Calculated properties

CsRh2As2 [I4/mmm] was studied in rev-vdW-DF2, where its crystallographic density Dx equals 6.87 g/cc, its ΔE vs. competing phases equals -127 meV per atom and its density of states at the Fermi level equals 0.30 per eV per atom.
V2CuC [No. 194] was studied in DFT (r2SCAN), where its crystallographic density Dx equals 6.50 g/cc, its ΔE vs. competing phases equals 166 meV per atom, its atomisation energy per atom equals 5.48 eV atom⁻¹ and its density of states at the Fermi level equals 0.81 per eV per atom.
Within r²SCAN+rVV10, DyNi2In [Pmma] is found to have a crystallographic density Dx of 9.51 g/cc, a ΔE vs. competing phases of -9 meV per atom and a density of states at the Fermi level of 0.62 per eV per atom.
SrAu2Ga2 [No. 129] was studied in DFT (r2SCAN), where its crystallographic density Dx equals 9.65 g/cc, its ΔE vs. competing phases equals -21 meV per atom, its atomisation energy per atom equals 3.50 eV atom⁻¹ and its density of states at the Fermi level equals 0.41 per eV per atom.
Mn3Pt [No. 194] was studied in DFT (r2SCAN), where its crystallographic density Dx equals 10.27 g/cc, its ΔE vs. competing phases equals 24 meV per atom, its atomisation energy per atom equals 4.30 eV atom⁻¹ and its density of states at the Fermi level equals 0.48 per eV per atom.
Within r²SCANh, hexagonal Dy(OH)3 is found to have a crystallographic density Dx of 5.96 g/cc and a ΔE vs. competing phases of -24 meV per atom. In experiments on it, the density is 5.86 g/cm³.
Bi3InS6 [No. 160] was studied in optB86b-vdW, where its crystallographic density Dx equals 6.16 g/cc and its ΔE vs. competing phases equals 28 meV per atom.
Within r²SCAN+U, Ni11NbO8(BO3)4 [No. 26] is found to have a crystallographic density Dx of 5.38 g/cc and a ΔE vs. competing phases of 9 meV per atom.
Within DFT (r2SCAN), Ho6Tl2C [Fm-3m] is found to have a crystallographic density Dx of 10.31 g/cc, a ΔE vs. competing phases of 25 meV per atom and a density of states at the Fermi level of 0.60 per eV per atom.
Within DFT (r2SCAN), α-ZnP2 [No. 96] is found to have a crystallographic density Dx of 3.59 g/cc, a ΔE vs. competing phases of -122 meV per atom and an atomisation energy per atom of 3.08 eV atom⁻¹. Experimentally, ZnP2 (P43212) has a density of 3.51 g/cm³ (tetragonal).
Within DFT (r2SCAN), Na2GeS3 [No. 14] is found to have a crystallographic density Dx of 2.53 g/cc, a ΔE vs. competing phases of -10 meV per atom and an atomisation energy per atom of 3.48 eV atom⁻¹. Experiment gives Na2GeS3 (P21/c) a density of 2.51 g/cm³ (monoclinic).
BaCaSn [Pnma] was studied in DFT (r2SCAN), where its crystallographic density Dx equals 4.30 g/cc, its ΔE vs. competing phases equals -58 meV per atom and its atomisation energy per atom equals 3.29 eV atom⁻¹.
SrCdSnSe4 [No. 40] was studied in r²SCAN+rVV10, where its crystallographic density Dx equals 5.17 g/cc, its ΔE vs. competing phases equals -2 meV per atom and its atomisation energy per atom equals 3.59 eV atom⁻¹. Experimentally, SrCdSnSe4 (orthorhombic) has a density of 5.196 g/cm³ (calculated from X-ray cell).
BiSc3Se2 [No. 15] was studied in DFT (r2SCAN), where its crystallographic density Dx equals 6.15 g/cc, its ΔE vs. competing phases equals 65 meV per atom, its atomisation energy per atom equals 4.68 eV atom⁻¹ and its density of states at the Fermi level equals 0.56 per eV per atom.
Within DFT (r2SCAN), ordered ZnGe0.5Si0.5As2 [No. 82] is found to have a crystallographic density Dx of 5.01 g/cc, a ΔE vs. competing phases of 0 meV per atom and an atomisation energy per atom of 3.13 eV atom⁻¹.
MgSiF6 [No. 148] was studied in DFT (r2SCAN), where its crystallographic density Dx equals 3.08 g/cc, its ΔE vs. competing phases equals -60 meV per atom and its atomisation energy per atom equals 5.07 eV atom⁻¹.
Sn3SiO8 [Immm] was studied in DFT (r2SCAN), where its crystallographic density Dx equals 6.46 g/cc, its ΔE vs. competing phases equals 129 meV per atom and its atomisation energy per atom equals 5.13 eV atom⁻¹.
Within DFT (r2SCAN), CaLu2O4 [Cmcm] is found to have a crystallographic density Dx of 8.08 g/cc, a ΔE vs. competing phases of 44 meV per atom and an atomisation energy per atom of 6.79 eV atom⁻¹. In experiments on CaLu2O4 (CaFe2O4 type, Pnma), the density is 8.09 g/cm³ (single crystal, X-ray diffraction).
Within DFT (r2SCAN), HoFeCo [No. 74] is found to have a crystallographic density Dx of 9.87 g/cc, a ΔE vs. competing phases of 12 meV per atom and a density of states at the Fermi level of 0.50 per eV per atom.
Within DFT (r2SCAN), Hf2NbIn [No. 225] is found to have a crystallographic density Dx of 11.42 g/cc, a ΔE vs. competing phases of 93 meV per atom, an atomisation energy per atom of 5.48 eV atom⁻¹ and a density of states at the Fermi level of 0.76 per eV per atom.
BaSiO3 [P-1] was studied in DFT (r2SCAN), where its crystallographic density Dx equals 4.37 g/cc, its ΔE vs. competing phases equals 28 meV per atom and its atomisation energy per atom equals 6.26 eV atom⁻¹. As measured, BaSiO3 (P212121) has a density of 4.4 g/cm³.
Within DFT (r2SCAN), Ta5Mn3 [P-4m2] is found to have a crystallographic density Dx of 13.53 g/cc, a ΔE vs. competing phases of 146 meV per atom, an atomisation energy per atom of 6.10 eV atom⁻¹ and a density of states at the Fermi level of 0.73 per eV per atom.
ScAu4In [No. 216] was studied in DFT (r2SCAN), where its crystallographic density Dx equals 13.48 g/cc, its ΔE vs. competing phases equals 234 meV per atom, its atomisation energy per atom equals 3.67 eV atom⁻¹ and its density of states at the Fermi level equals 0.14 per eV per atom.
Na4IrO5 [No. 79] was studied in DFT (r2SCAN), where its crystallographic density Dx equals 4.93 g/cc, its ΔE vs. competing phases equals 75 meV per atom and its atomisation energy per atom equals 3.96 eV atom⁻¹.
Within DFT (r2SCAN), LaScPt [P4/nmm] is found to have a crystallographic density Dx of 8.40 g/cc, a ΔE vs. competing phases of -7 meV per atom and a density of states at the Fermi level of 1.06 per eV per atom.
Within DFT (r2SCAN), Cu2HgSnTeS3 [No. 8] is found to have a crystallographic density Dx of 5.95 g/cc, a ΔE vs. competing phases of 70 meV per atom, an atomisation energy per atom of 3.14 eV atom⁻¹ and a density of states at the Fermi level of 0.01 per eV per atom.
Within DFT (r2SCAN), Ra2MnZn2As2O2 [I4/mmm] is found to have a crystallographic density Dx of 7.37 g/cc, a ΔE vs. competing phases of 10 meV per atom, an atomisation energy per atom of 3.73 eV atom⁻¹ and a density of states at the Fermi level of 0.05 per eV per atom.
Pd7InAs2 [No. 139] was studied in r²SCAN+rVV10, where its crystallographic density Dx equals 10.36 g/cc, its ΔE vs. competing phases equals 30 meV per atom, its atomisation energy per atom equals 4.45 eV atom⁻¹ and its density of states at the Fermi level equals 0.38 per eV per atom.
LuNiSi2 [Cmcm] was studied in DFT (r2SCAN), where its crystallographic density Dx equals 7.79 g/cc, its ΔE vs. competing phases equals -36 meV per atom and its density of states at the Fermi level equals 0.31 per eV per atom.
Within vdW-DF3-opt2, LiNbO3-type ZnTiO3 is found to have a crystallographic density Dx of 5.18 g/cc and a ΔE vs. competing phases of 36 meV per atom. As measured, ZnTiO3 (R-3) has a density of 5.12 g/cm³ (298 K).
Ho3Cu6Sn5 [No. 71] was studied in DFT (r2SCAN), where its crystallographic density Dx equals 9.16 g/cc, its ΔE vs. competing phases equals 27 meV per atom and its density of states at the Fermi level equals 0.26 per eV per atom.
Within r²SCAN+rVV10, Zr4Al2S [No. 12] is found to have a crystallographic density Dx of 5.38 g/cc, a ΔE vs. competing phases of 45 meV per atom, an atomisation energy per atom of 5.77 eV atom⁻¹ and a density of states at the Fermi level of 0.62 per eV per atom.